Computed values

According to r²SCAN+rVV10, the reaction Si-O-H* + LaCp3 → Si-O-La(C5H5)2* + CpH (next cycle's ligand exchange; following O-H* + SiCl4 → O-SiCl3* + HCl and then O-SiCl3* + H2O → O-SiCl2(OH)* + HCl and then O-SiCl2(OH)* + H2O → O-SiCl(OH)2* + HCl and then O-SiCl(OH)2* + H2O → O-Si(OH)3* + HCl; the grafted Si is bonded to one O of the surface) on hydroxylated α-cristobalite SiO2(101) (single silanols, 4.9 OH/nm²) (1.63 nm² cell) has a pre-reaction HOMO level of the slab relative to E_vac of -7.95 eV, an E_LUMO of the slab vs. vacuum (before the step) of -1.39 eV and a Δμz per cell at the TS relative to the surface before reaction (z along the outward normal) of 0.65 e Å.
According to r²SCAN+rVV10, the reaction Ga-N-H* + AlMe3 → Ga-N-AlMe2* + CH4 (next cycle's ligand exchange; following N-H* + GaMe3 → N-GaMe2* + CH4 and then N-GaMe2* + NH3 → N-GaMe(NH2)* + CH4 and then N-GaMe(NH2)* + NH3 → N-Ga(NH2)2* + CH4; the grafted Ga is bonded to one N and one NH2 of the surface) on β-Si3N4(0001) surface with 6.0 NH2/nm² and 6.0 NH/nm² (1.50 nm² cell) has a pre-reaction HOMO level of the slab relative to E_vac of -4.49 eV, an E_LUMO of the slab vs. vacuum (before the step) of -0.75 eV and a Δμz per cell at the TS relative to the surface before reaction (z along the outward normal) of -0.17 e Å.